w-boron nitride (10-10) surface (P63mc), 6.6 Å slab; HSE06; electron affinity χ: 1.11 eV [measured: BN (cubic, F-43m): electron affinity = -0.3 eV]
Cd2ZnS2Se (11-20) surface (P3m1), 4.1 Å slab; AM05; electron affinity χ: 3.34 eV
Ga2Te2ClI (P2/m), sheet, 2 layers; PBE+D3(BJ); electron affinity χ: 4.06 eV
BiSbI6 (R3), free-standing 2D crystal, 2 monolayers; PBE+D3(BJ); electron affinity χ: 3.93 eV